First-principles data

tetragonal Ta3As2 [P4/m, no. 83] was studied in BEEF-vdW, where its D(E) averaged from about 0.4 eV below to about 0.4 eV above E_F equals 0.525 states/eV per atom. Within rev-vdW-DF2, tetragonal Zn3Sn2CuO6 [P4mm, no. 99] is found to have a D(E) averaged from about 0.4 eV below to about 0.4 eV above E_F of 0.314 states/eV per atom. orthorhombic Ni7PdPtFe3 [Pmmm, no. 47] was studied in DFT (PBEsol), where its D(E) averaged from about 0.4 eV below to about 0.4 eV above E_F equals 0.959 states/eV per atom, its spin polarization P close to the Fermi level equals -60.75 % and its largest on-site spin moment equals 2.932 μ_B. tetragonal MnIr [P4/mmm, no. 123] (+1.5% (001) biaxial strain, out-of-plane dimension fixed) was studied in DFT (PBEsol), where its D(E) averaged from about 0.4 eV below to about 0.4 eV above E_F equals 1.020 states/eV per atom, its largest on-site spin moment equals 2.233 μ_B, its orbital magnetic moment μ_L of the most magnetic species equals 0.069 μ_B, its strain energy per atom equals 9.520 meV atom⁻¹ and its ⟨σ_∥⟩ (tension positive) equals 7.802 GPa. Within AM05, cubic GaIn3Ni8Fe4 [Pm-3m, no. 221] is found to have a D(E) averaged from about 0.4 eV below to about 0.4 eV above E_F of 1.078 states/eV per atom, a spin polarization P close to the Fermi level of -56.34 % and a largest on-site spin moment of 2.894 μ_B. Within DFT (PBEsol), orthorhombic Ni5B2 [Cmmm, no. 65] (moments aligned ferromagnetically) is found to have a D(E) averaged from about 0.4 eV below to about 0.4 eV above E_F of 0.934 states/eV per atom, a spin polarization P close to the Fermi level of -17.37 % and a largest on-site spin moment of 0.388 μ_B. tetragonal Fe2Zr2GeSb [I-42d, no. 122] (spin-paired calculation) was studied in DFT (PBEsol), where its D(E) averaged from about 0.4 eV below to about 0.4 eV above E_F equals 1.532 states/eV per atom and its total energy with respect to the ferromagnetically initialised solution equals 70.12 meV per Fe atom. Within MS-PBEl, RuNi12Ga3 [P4/mmm] is found to have a D(E) averaged from about 0.4 eV below to about 0.4 eV above E_F of 0.750 states/eV per atom, a spin polarization P close to the Fermi level of -27.97 % and a largest on-site spin moment of 1.393 μ_B. Within OFR2, Pd10SeS7 [P1] is found to have a D(E) averaged from about 0.4 eV below to about 0.4 eV above E_F of 0.439 states/eV per atom. trigonal Fe3Mn8Nb [P3m1, no. 156] was studied in DFT (r2SCAN) (remark: doubtful: it relaxed to a cell whose proportions differ from the given one's by over 8%), where its D(E) averaged from about 0.4 eV below to about 0.4 eV above E_F equals 0.754 states/eV per atom, its spin polarization P close to the Fermi level equals -21.01 % and its largest on-site spin moment equals 3.184 μ_B. Within DFT (r2SCAN), tetragonal Zn2Pd5Cd [P42/mmc, no. 131] is found to have a D(E) averaged from about 0.4 eV below to about 0.4 eV above E_F of 0.335 states/eV per atom and an energy relative to the ordered I4/mmm structure of -28.13 meV atom⁻¹. orthorhombic LuSe5 [Cmcm, no. 63] (under 1.5 GPa pressure) was studied in rev-vdW-DF2, where its D(E) averaged from about 0.4 eV below to about 0.4 eV above E_F equals 0.477 states/eV per atom.